DFT results

Within Boltzmann equation in r2SCAN, AgZn2GaS4 [Pmn2_1] (temperature: 300) is found to have a mean lattice thermal conductivity at 300 K by the Boltzmann equation in r2SCAN of 4.45 W/(m K), a lattice thermal conductivity in its worst direction at 300 K by the Boltzmann equation in r2SCAN of 4.29 W/(m K), a ratio of the best direction's lattice thermal conductivity to the worst's at 300 K by the Boltzmann equation in r2SCAN of 1.07, a mean width of the phonons, as a share of their frequency, in r2SCAN at 300 K of 1.7 % and a share of the lattice thermal conductivity that is tunnelling between modes in r2SCAN at 300 K of 2.77 %.

YCuTe2 [P3m1] (temperature: 300) was studied in Boltzmann equation in r2SCAN+rVV10, where its mean lattice thermal conductivity at 300 K by the Boltzmann equation in r2SCAN equals 4.14 W/(m K), its lattice thermal conductivity in its worst direction at 300 K by the Boltzmann equation in r2SCAN equals 3.26 W/(m K), its ratio of the best direction's lattice thermal conductivity to the worst's at 300 K by the Boltzmann equation in r2SCAN equals 1.41, its mean width of the phonons, as a share of their frequency, at 300 K by the Boltzmann equation in r2SCAN equals 1.84 % and its share of the lattice thermal conductivity that is tunnelling between modes at 300 K by the Boltzmann equation in r2SCAN equals 2.04 %.